Calculated properties

## MnFeAl (No. 194)
r2SCAN meta-GGA results
energy of formation: -0.17 eV/atom

## stillwellite-(Ce) (CeSiBO5)
r2SCAN+rVV10 results
energy of formation: -3.25 eV/atom

## Al2CO (No. 33)
r2SCAN+rVV10 results
energy of formation: -1.45 eV/atom

## LaPtCd (No. 63)
r2SCAN meta-GGA results
energy of formation: -0.92 eV/atom

## SrCu5P2 (No. 71)
r2SCAN meta-GGA results
energy of formation: -0.36 eV/atom

## EuGe2-type BaSi2
r2SCAN meta-GGA results
energy of formation: -0.42 eV/atom
measured: BaSi2 (Pnma): formation enthalpy -36.6 kcal/mol (298 K)

## La3GaOS5 (No. 62)
r2SCAN meta-GGA results
energy of formation: -2.36 eV/atom

## KIn2Se2 (No. 166), treated as non-magnetic
r2SCAN+rVV10 results
energy of formation: -0.87 eV/atom

## NaV3O7 (Pmn21)
r2SCAN+U results
energy of formation: -2.41 eV/atom

## LiRhS2 (No. 164)
r2SCANh results
energy of formation: -1.04 eV/atom

## L12 Ni3Cu
r2SCAN meta-GGA results
energy of formation: 0.05 eV/atom

## K2CeMnO4 (No. 13)
r2SCAN+U results
energy of formation: -2.49 eV/atom